Computed values

Within r2SCAN, a (100)-oriented Ag2PdO2 surface (#71) (9.2 Å thick) is found to have a surface energy γ of 1.42 J/m^2.

Within PBE, a (10-10)-oriented ordered W0.5Mo0.5C surface (#164) (5.1 Å thick) is found to have a surface energy γ of 2.42 J/m^2.

The (0001) surface of K3P (P63/mmc) (5.1 Å film) was studied in r2SCAN (remark: doubtful: it includes the strain energy of another functional's geometry), where its surface energy γ equals 0.24 J/m^2.

a (11-20)-oriented KO3Br surface (#160) (14.8 Å thick) was studied in WC (remark: doubtful: it includes the strain energy of another functional's geometry), where its surface energy γ equals 0.14 J/m^2.

Within EAM (force field), a (11-20)-oriented NiCu surface (#187) (7.4 Å thick) is found to have a surface energy γ of 1.83 J/m^2.

a (100)-oriented LuInO3 surface (#12) (11.7 Å thick) was studied in PBE, where its surface energy γ equals 0.95 J/m^2.

a (101)-oriented rutile stannic oxide surface (#136) (10.8 Å thick) was studied in PBE+D3(BJ) (remark: doubtful: it includes the strain energy of another functional's geometry), where its surface energy γ equals 1.75 J/m^2.

The (010) surface of Ta2AsP (Imm2) (3.4 Å film) was studied in LDA (remark: doubtful: it includes the strain energy of another functional's geometry), where its surface energy γ equals 2.25 J/m^2.

The (110) surface of InGa (Pm-3m) (12.5 Å film) was studied in PBE (remark: doubtful: it includes the strain energy of another functional's geometry), where its surface energy γ equals 0.35 J/m^2.

a (010)-oriented Ta5NbC6 surface (#12) (4.8 Å thick) was studied in SevenNet-0 (machine-learned potential), where its surface energy γ equals 2.91 J/m^2.

Within PBEsol, the (100) surface of AgAl5 (C2/m) (21.2 Å film) (remark: doubtful: it includes the strain energy of another functional's geometry) is found to have a surface energy γ of 0.99 J/m^2.

a (11-20)-oriented ordered Cd0.5Hg0.5S surface (#160) (4.2 Å thick) was studied in PBE, where its surface energy γ equals 0.20 J/m^2.

a (11-20)-oriented PtPdNi2Si2 surface (#156) (5.8 Å thick) was studied in r2SCAN (remark: doubtful: it includes the strain energy of another functional's geometry), where its surface energy γ equals 1.65 J/m^2.

Within PBEsol, the (100) surface of PdPtS2 (P2/m) (9.2 Å film) (remark: doubtful: it includes the strain energy of another functional's geometry) is found to have a surface energy γ of 0.72 J/m^2.

a (001)-oriented ordered Rb0.5Li0.5F surface (#15) (7.7 Å thick) was studied in PET-OMat-S (machine-learned potential), where its surface energy γ equals 0.37 J/m^2.

Within SCAN, a (010)-oriented B3SbAs2 surface (#44) (10.5 Å thick) (remark: doubtful: it includes the strain energy of another functional's geometry) is found to have a surface energy γ of 1.66 J/m^2.